DFT results

formula; symmetry; case; functional; remark; surface energy [J/m²]
orthorhombic GeV2O5; Cmcm, No. 63; (023) slab; DFT (r2SCAN); -; 1.05
perovskite-type RbTaO3; -; (310) slab; DFT (r2SCAN); -; 0.76
Li2InGaTe4; I-4; (102) surface; r2SCAN+rVV10; -; 0.46
LiAlTi2O6; R3; (10-11) surface; DFT (r2SCAN); -; 1.53
hexagonal Re3Pt4; P63/m, No. 176; (12-30) slab; DFT (r2SCAN); -; 2.39
TlBa4InTa2O12; I41/a; (001) surface; DFT (r2SCAN); -; 1.11
TiSiSb; P4/nmm; (001) surface; DFT (r2SCAN); -; 0.86
BaIn4O7; C2/c; (31-1) surface; DFT (r2SCAN); -; 0.75
ScAg3Hg2; C2/m; (101) surface; DFT (r2SCAN); -; 0.97
monoclinic CdZn3O4; P21, No. 4; (101) slab; DFT (r2SCAN); -; 1.08
tetragonal SrCu2Si2; I4/mmm, No. 139; (103) slab; DFT (r2SCAN); -; 1.00
tetragonal Be2GeTe4; I-4, No. 82; (112) slab; r2SCAN+rVV10; -; 0.47
triclinic YBiSc2(BO3)4; P1, No. 1; (001) slab; DFT (r2SCAN); -; 0.80
monoclinic Bi3Mn2SbSeS7; Cm, No. 8; (20-3) slab; r2SCAN+rVV10; -; 0.54
cubic Mg4Ga6Se13; I-43m, No. 217; (211) slab; r2SCAN+rVV10; -; 0.45
Cr2VMo2O12; Pbcn; (100) surface; DFT (r2SCAN); -; 0.47
orthorhombic BiSbS3; Pnma, No. 62; (301) slab; r2SCAN+rVV10; -; 0.34
rhombohedral MgW6O12; R-3, No. 148; (21-31) slab; DFT (r2SCAN); -; 1.58
WC-type RuB; -; (21-30) slab; DFT (r2SCAN); -; 3.11
hexagonal Ca2MgTe3; P63/mmc, No. 194; (0001) slab; r2SCAN+rVV10; -; 0.67
tetragonal CsScZr2SbTe; P4mm, No. 99; (001) slab, another cut; DFT (r2SCAN); -; 0.49
tetragonal Ni2CuSi; I4/mmm, No. 139; (114) slab, no spin; DFT (r2SCAN); -; 1.93
TiTaVCo3Sn2Bi; Cm; (310) surface, no spin; DFT (PBEsol); may be polar; 2.16
tetragonal LaBiO2Te; I4mm, No. 107; (105) slab; r2SCAN+rVV10; -; 0.84